With r2SCAN, we obtain for a neutral vacant titanium site (6-fold site) in Ti3C2As in No. 194 (48-atom cell, from the pure elements) a formation energy E_f of 7.20 eV.

With MS0, we obtain for a neutral vacant cobalt site in intermetallic IrCoCu2Al6 in No. 156 (40-atom cell, from the pure elements) (remark: doubtful: it includes the strain energy of another functional's geometry) a formation energy E_f of 1.71 eV.

With BLYP, we obtain for a neutral Cu vacancy (14-fold site) in CoNi3Cu2Al6 in Amm2 (24-atom cell, from the pure elements) (remark: doubtful: it includes the strain energy of another functional's geometry) a formation energy E_f of -0.38 eV.

Calculations on neutral copper on the ruthenium site in RuCuO4 (ruthenium copper oxide) in No. 30 (24-atom cell, from the pure elements) with PBEsol yield a formation energy E_f of 3.49 eV.